First-principles data

## ilmenite-type MnGeO3
the RPA on formation and cohesion (on r²SCAN's orbitals) results
cohesive energy by the RPA: 4.71 eV per atom